Simulation summary

DFT (r2SCAN) run on SnNb2O6 (C2/c) finished: ε(0) = 106